DFT results

| compound | system | theory | remark | log10 of the uptake rate on TiN(100) over that on Si3N4 at 150 °C | log10 of the uptake rate on TiN(100) over that on Si3N4 at 250 °C | log10 of the uptake rate on TiN(100) over that on Si3N4 at 350 °C |
|---|---|---|---|---|---|---|
| adsorbate-free TiN(100) versus a-Si3N4 with coverages of 4.3 NH2 nm⁻² and 4.3 NH nm⁻² | initial uptake of RuO4 after the inhibitor benzenethiol (100 Pa; a layer with a one-molecule gap in each cell wherever it stays), P_prec = 10 Pa | transition-state theory on optB88-vdW//r²SCAN+rVV10 (no better than guessing on published processes) | r2SCAN+rVV10 missed its lab check on sticking probabilities; first steps on ideal surfaces, not a film's selectivity; one patch of a glass that a learned potential made; the slab has a lower form; this approach missed its lab check on selectivity; uptake on TiN(100) is rough | 7.9 | 7.3 | 7.4 |